CuAl2 (Cmcm)
functional: PBEsol
electron-phonon coupling constant λ: 0.439
electrons' mean free path at 300 K: 11.78 nm